amorphous Al₂O₃ film on a monolayer of MoS₂, O atom (bonded to 1 S at 1.51 Å and 1 Al at 1.94 Å with an angle of 146°; 0.0 Å from the defect's centre; 0.1 Å into the amorphous Al2O3 from the interface) at an O dangling bond (backed by two Al) (charge +1; 0.1 Å into the amorphous Al2O3 from the interface) in a stack; HSE06 ΔSCF on HSE06+D3(BJ) geometries (remark: atoms' shifts narrowly missed their lab check; one small model of the interface; includes a wider rearrangement of the stack; atoms move off their sites; the defect has rebonded away from its first site); O 1s core-level shift with respect to the mean binding energy in the interior of a-Al₂O₃ without the defect: 1.12 eV
amorphous indium-zinc oxide (1:2 In:Zn), O atom (neighbours Zn at 1.99 Å (which has 4 O), Zn at 2.09 Å (4 O), In at 2.10 Å (5 O), In at 2.25 Å (6 O); 1.68 Å from the defect) at an O vacancy (charge +2; the missing O was bonded to 2 In and 2 Zn; nearest metals Zn at 1.9 Å, In at 1.9 Å, Zn at 2.0 Å, In at 2.5 Å and Zn at 3.0 Å); r²SCAN ΔSCF (remark: not checked against measurements; a learned potential made the glass; without the cell's charged background, about 0.2 eV higher per unit of positive charge); XPS chemical shift ΔEb of the O 1s level relative to its mean in the defect-free film: 0.48 eV
a-Al₂O₃/bixbyite In₂O₃(001), O atom (bonded to 1 H at 0.97 Å and 2 Al at 1.83 to 1.90 Å; bonded to the added H; 1.7 Å into the amorphous Al2O3 from the interface) at W on In's site with added H (charge +4; at the interface) in a stack; PBEsol ΔSCF on HSE06 geometries (remark: atoms' shifts narrowly missed their lab check; one small model of the interface; includes a wider rearrangement of the stack; includes this model's interface dipole); core-level O 1s binding-energy shift (relative to the mean line inside the bixbyite In2O3 without the defect): 3.56 eV; initial-state part of the O 1s shift (relative to the mean line inside the bixbyite In2O3 without the defect): 1.90 eV; final-state (screening) part of the O 1s shift (relative to the mean line inside the bixbyite In2O3 without the defect): 1.66 eV
amorphous gallium-zinc oxide (2:1 Ga:Zn), O atom (neighbours Ga at 1.85 Å (which has 4 O), Zn at 1.91 Å (5 O), Zn at 1.96 Å (4 O); 2.95 Å from the defect) at interstitial H (charge -1; as H on metal; nearest metals Ga at 1.7 Å, Zn at 1.8 Å, Ga at 2.2 Å, Zn at 3.0 Å and Ga at 3.1 Å); HSE06 ΔSCF on r²SCAN geometries (remark: not checked against measurements; a learned potential made the glass; usually not the lowest form at this charge; without the cell's charged background, about 0.2 eV higher per unit of positive charge); XPS chemical shift ΔEb of the O 1s level relative to its mean in the defect-free film: -0.80 eV
SiO₂/Si(001), O atom (bonded to 2 Si at 1.61 to 1.63 Å with an angle of 152°; 3.2 Å from the defect's centre; 0.4 Å into the amorphous SiO2 from the interface) at a regular Si-Si bond with added H (charge +1; 0.1 Å into the Si from the interface) in a stack; r²SCAN ΔSCF on HSE06 geometries (remark: atoms' shifts narrowly missed their lab check; one small model of the interface; the passivant doesn't stay bonded at the defect; the named bond stays whole, and another breaks); O 1s core-level shift with respect to the mean binding energy in the interior of a-SiO₂ without the defect: -0.28 eV
InGaZnO₄ in the amorphous phase, O atom (of those within 4 Å) whose 1s level changes most at an O vacancy (charge +2); LAK ΔSCF on r²SCAN geometries (remark: not checked against measurements; a learned potential made the glass; without the cell's charged background, about 0.2 eV higher per unit of positive charge; some sites include a lasting rearrangement of the glass); average O 1s chemical shift for oxygen bonded to 3 In (3 sites, relative to the mean oxygen binding energy in the defect-free film): 0.12 eV; average O 1s BE shift for the 7 sites with 1 In and 2 Ga nearest neighbors (vs. the O mean in the defect-free film): 0.52 eV; mean shift in O 1s core-electron binding energy (ΔCEBE) across the 8 sites whose first coordination shell is 1 In, 1 Ga and 1 Zn, measured from the O average in the defect-free film: 0.28 eV; mean shift in O 1s core-electron binding energy (ΔCEBE) across the 11 sites whose first coordination shell is 1 In, 1 Ga and 2 Zn, measured from the O average in the defect-free film: 0.62 eV
bare Cu(111) surface, O atom (in C10H14CuO4; bonded to C, and to Cu of the surface; one of 2 alike) of the adsorbed product of the step Cu(acac)2 → Cu(acac)* + acac*, adsorbed at a surface density of 1.14 × 10¹⁴ per cm²; RPBE ΔSCF on r²SCAN+rVV10 geometries (remark: not checked against measurements; the product may have lower forms); EB(O 1s) + Φ(adsorbate-free surface) − EB(O 1s of O bonded to 2 H in gas-phase H₂O): -4.47 eV
amorphous In-Ga-Zn oxide (In:Ga:Zn = 2:1:3), O atom (of those within 4 Å) whose 1s level changes most at interstitial H (charge -1); r²SCAN ΔSCF (remark: not checked against measurements; a learned potential made the glass; without the cell's charged background, about 0.2 eV higher per unit of positive charge; some sites aren't minima in HSE06; some sites include a lasting rearrangement of the glass; most sites probably have a lower form); average O 1s chemical shift from the mean oxygen binding energy in the defect-free film (28 sites): -0.31 eV; O 1s core-level binding energy shift relative to the O average in the defect-free film (minimum over 28 sites): -0.95 eV; maximum ΔEB(O 1s) over 28 sites, referenced to the mean for O in the defect-free film: 0.42 eV; average O 1s BE shift for the 3 sites with 1 Ga and 3 Zn nearest neighbors (vs. the O mean in the defect-free film): -0.18 eV; average O 1s BE shift for the 3 sites with 2 In and 1 Ga nearest neighbors (vs. the O mean in the defect-free film): -0.65 eV; average O 1s BE shift for the 3 sites with 2 In and 1 Zn nearest neighbors (vs. the O mean in the defect-free film): -0.63 eV
amorphous indium-zinc oxide (5:1 In:Zn), O atom (of a hydroxyl; neighbours Zn at 2.06 Å (which has 4 O), In at 2.21 Å (5 O), In at 2.46 Å (6 O); H at 0.972 Å; 0.97 Å from the defect) at an O vacancy holding two H (charge +2; as one H on metal and a hydroxyl; the missing O was bonded to 3 In; nearest metals In at 2.0 Å, In at 2.1 Å, In at 2.3 Å, Zn at 3.4 Å and In at 3.6 Å); HSE06 ΔSCF on r²SCAN geometries (remark: a learned potential made the glass; without the cell's charged background, about 0.2 eV higher per unit of positive charge); XPS chemical shift ΔEb of the O 1s level relative to its mean in the defect-free film: 1.83 eV
amorphous indium-zinc oxide (2:1 In:Zn), O atom (neighbours Zn at 2.06 Å (which has 4 O), In at 2.12 Å (5 O), In at 2.16 Å (5 O), In at 2.52 Å (6 O); 1.9 Å from the defect) at an O vacancy (charge +2; the missing O was bonded to 3 In; nearest metals In at 1.9 Å, In at 2.2 Å, In at 2.5 Å, In at 3.0 Å and In at 3.2 Å); r²SCAN ΔSCF (remark: not checked against measurements; a learned potential made the glass; without the cell's charged background, about 0.2 eV higher per unit of positive charge); XPS chemical shift ΔEb of the O 1s level relative to its mean in the defect-free film: 0.15 eV
amorphous Al₂O₃ film with TaN(001) top and bottom electrodes and 4.8 × 10¹⁴ cm⁻² of extra oxygen, O atom (bonded to 2 Al at 1.72 to 1.74 Å and 1 La at 2.36 Å; bonded to the added La; 2.8 Å into the amorphous Al2O3 from the electrode's outer plane) at La on Ta's site (0.8 Å outside the electrode's outer plane) in a stack; PBEsol ΔSCF on r²SCAN geometries (remark: atoms' shifts narrowly missed their lab check; one small model of the interface; the stack has a lower, rebuilt form; includes a wider rearrangement of the stack; atoms move off their sites); O 1s CLS vs. the same atom with the defect absent: -0.46 eV; O 1s core-level shift in the initial-state approximation, with respect to the same atom in the absence of the defect: -0.72 eV; screening part of the defect-induced O 1s core-level shift (same atom, with vs. without the defect): 0.26 eV
amorphous Ga-Zn oxide (Ga:Zn = 1:2), O atom (neighbours Ga at 1.84 Å (which has 4 O), Zn at 1.88 Å (4 O), Zn at 1.90 Å (4 O)), defect-free, quenched sample 5; HSE06 ΔSCF on r²SCAN geometries (remark: not checked against measurements; a learned potential made the glass); XPS chemical shift ΔEb of the O 1s level relative to its mean in the defect-free film: 0.08 eV
amorphous HfO2 on amorphous InGaZnO4, O atom (bonded to 3 Hf at 2.06 to 2.56 Å and 1 Zn at 2.13 Å; 2.2 Å from the defect's centre; 1.6 Å into the amorphous HfO2 from the interface) at an O vacancy (charge +2; 3.3 Å into the amorphous HfO2 from the interface) in a stack; HSE06 ΔSCF (remark: atoms' shifts narrowly missed their lab check; one small model of the interface); O 1s CLS vs. the same atom with the defect absent: 0.57 eV
In-Ga-Zn oxide (amorphous, 2:3:1 metal atomic ratio), O atom (neighbours Ga at 1.98 Å (which has 4 O), In at 2.16 Å (6 O), In at 2.33 Å (5 O), In at 2.56 Å (6 O); 2.78 Å from the defect) at interstitial H (charge -1; as H on metal; nearest metals Ga at 1.7 Å, In at 2.2 Å, Ga at 2.8 Å, Zn at 2.9 Å and In at 3.0 Å); LAK ΔSCF on r²SCAN geometries (remark: not checked against measurements; a learned potential made the glass; usually not the lowest form at this charge; includes a lasting rearrangement of the glass; without the cell's charged background, about 0.2 eV higher per unit of positive charge); XPS chemical shift ΔEb of the O 1s level relative to its mean in the defect-free film: -0.34 eV
monoclinic ZrO2(010) between TiN(001) electrodes with 5.5 more O per nm², O atom (bonded to 1 Ti at 1.95 Å and 2 Zr at 1.99 to 2.49 Å; 2.8 Å from the defect's centre; 2.0 Å into the monoclinic ZrO2(010) from the electrode's outer plane) at F on N's site (in the electrode's outer plane) in a stack; PBEsol ΔSCF on r²SCAN geometries (remark: atoms' shifts narrowly missed their lab check; one small model of the interface); O 1s CLS vs. the same atom with the defect absent: -0.31 eV; O 1s core-level shift in the initial-state approximation, with respect to the same atom in the absence of the defect: -0.25 eV; screening part of the defect-induced O 1s core-level shift (same atom, with vs. without the defect): -0.06 eV
amorphous In-Ga-Zn oxide (In:Ga:Zn = 1:3:2), O atom (neighbours Ga at 1.85 Å (which has 4 O), Zn at 2.07 Å (5 O), In at 2.09 Å (5 O); 2.43 Å from the defect) at an O vacancy (charge +2; the missing O was bonded to 1 In and 2 Ga; nearest metals Ga at 2.4 Å, In at 2.5 Å, Ga at 2.5 Å, Zn at 2.9 Å and Zn at 3.3 Å); HSE06 ΔSCF on r²SCAN geometries (remark: not checked against measurements; a learned potential made the glass; without the cell's charged background, about 0.2 eV higher per unit of positive charge); XPS chemical shift ΔEb of the O 1s level relative to its mean in the defect-free film: -0.05 eV
amorphous HfO2 on amorphous In2O3, O atom (bonded to 3 Hf at 2.06 to 2.40 Å; 1.9 Å from the defect's centre; 1.6 Å into the amorphous HfO2 from the interface) at an O vacancy (charge +2; at the interface) in a stack; r²SCAN ΔSCF on HSE06 geometries (remark: atoms' shifts narrowly missed their lab check; one small model of the interface; includes a wider rearrangement of the stack; includes this model's interface dipole); O 1s core-level shift with respect to the mean binding energy in the interior of a-In₂O₃ without the defect: 0.65 eV
monoclinic hafnium oxide, Nb_Hf–Zr_Hf, charge +1, atom: O with 1 Nb at 1.92 Å, 1 Hf at 2.13 Å and 1 Zr at 2.23 Å, 1.9 Å from the defect; PBEsol ΔSCF on r²SCAN geometries (remark: such values missed their lab check); O 1s binding energy shift with respect to the corresponding site in the pristine bulk: 0.61 eV; O 1s core-level binding energy shift relative to the average over O sites in the perfect crystal: 0.37 eV
HfSiO₄ (hafnium silicate) [I4₁/amd, #141], V_Hf–V_O, charge 0, atom: O with 1 O at 1.49 Å, 1 Si at 1.71 Å and 1 Hf at 2.37 Å, 2.3 Å from the defect; r²SCAN ΔSCF (remark: such values missed their lab check; less sure, as charge may have moved towards the hole); O 1s binding energy shift with respect to the pristine bulk: 2.17 eV; final-state relaxation contribution to the O 1s BE shift from the perfect-lattice value: -0.28 eV
amorphous In₃GaZn₂O₈ capped with amorphous HfO₂, O atom (bonded to 1 H at 0.99 Å, 1 Zn at 2.17 Å, 1 In at 2.18 Å and 1 Hf at 2.28 Å; bonded to the added H; 0.5 Å into the amorphous In3GaZn2O8 from the interface) at an O vacancy with added 2 H (charge +2; 0.4 Å into the amorphous In3GaZn2O8 from the interface) in a stack; PBEsol ΔSCF on HSE06 geometries (remark: atoms' shifts narrowly missed their lab check; one small model of the interface); O 1s core-level shift with respect to the mean binding energy in the interior of a-In₃GaZn₂O₈ without the defect: 1.85 eV; initial-state (IS) core-level shift ΔEIS of O 1s, with the mean binding energy inside the defect-free amorphous In₃GaZn₂O₈ taken as zero: 1.30 eV; core-hole screening part of the oxygen 1s XPS peak shift from the mean position inside the defect-free amorphous In₃GaZn₂O₈ layer: 0.55 eV
amorphous In-Ga-Zn oxide (In:Ga:Zn = 5:1:6), O atom (of a hydroxyl; neighbours Zn at 2.04 Å (which has 4 O), Zn at 2.22 Å (5 O), In at 2.52 Å (6 O); H at 0.970 Å; 0.97 Å from the defect) at interstitial H (charge +1; as a hydroxyl; nearest metals Zn at 2.4 Å, Ga at 2.6 Å, Zn at 2.6 Å, Zn at 2.7 Å and In at 2.8 Å); LAK ΔSCF on r²SCAN geometries (remark: a learned potential made the glass; without the cell's charged background, about 0.2 eV higher per unit of positive charge); XPS chemical shift ΔEb of the O 1s level relative to its mean in the defect-free film: 1.71 eV
SiO₂-capped Si₀.₅Ge₀.₅(001) pseudomorphically strained to silicon, O atom (bonded to 2 Si at 1.64 to 1.66 Å with an angle of 161°; 2.6 Å from the defect's centre; 2.9 Å into the amorphous SiO2 from the interface) at an O vacancy (charge 0; 2.2 Å into the amorphous SiO2 from the interface) in a stack; r²SCAN ΔSCF on HSE06 geometries (remark: atoms' shifts narrowly missed their lab check; one small model of the interface; the alloy is an ordered stand-in); O 1s core-level shift with respect to the mean binding energy in the interior of a-SiO₂ without the defect: -0.22 eV
In-Ga-Zn oxide (amorphous, 1:4:1 metal atomic ratio), O atom (neighbours Ga at 1.89 Å (which has 4 O), Ga at 1.93 Å (4 O), Ga at 1.95 Å (4 O); 2.32 Å from the defect) at an O vacancy with one H 2.5 Å away (charge +1; as H on metal; the missing O was bonded to 3 Ga; the metals nearest to the vacant site are Ga at 1.8 Å, Ga at 2.2 Å, Ga at 2.3 Å, Zn at 2.8 Å and Ga at 3.1 Å); LAK ΔSCF on r²SCAN geometries (remark: not checked against measurements; a learned potential made the glass; without the cell's charged background, about 0.2 eV higher per unit of positive charge); XPS chemical shift ΔEb of the O 1s level relative to its mean in the defect-free film: 0.66 eV
Al₂O₃/cation-terminated In₀.₅Ga₀.₅As(001), O atom (bonded to 3 Al at 1.75 to 1.87 Å; 2.9 Å from the defect's centre; 2.8 Å into the amorphous Al2O3 from the interface) at an O vacancy (charge +2; 0.8 Å into the amorphous Al2O3 from the interface) in a stack; r²SCAN ΔSCF on HSE06 geometries (remark: atoms' shifts narrowly missed their lab check; one small model of the interface; the alloy is an ordered stand-in; atoms move off their sites); O 1s CLS vs. the same atom with the defect absent: 0.98 eV